When GaNbCN in P-6m2 is calculated with vdW-DF3-opt2, the mean atomic volume is 11 A^3/atom.

We ran DFT-PBEsol on Zr4Pt7Ge6 in Im-3m and found that its mean atomic volume is 17 A^3/atom.

When CsCdCoH6 in P312 (under an applied pressure of 3 GPa) is calculated with PET-OMat-S (machine-learned potential), the mean atomic volume is 13 A^3/atom.

We ran DFT-PBEsol on Cd6TiO8 in Fm-3m (under an applied pressure of 6 GPa) and found that its mean atomic volume is 13 A^3/atom.